PBEsol predicts that a neutral vacant Se site (VSe) (next to 6 La) in calcium lanthanum selenide (CaLa3Se4) [Pm-3m] (32-atom host supercell, chemical potentials taken from the elemental phases) has a formation enthalpy of 4.67 eV.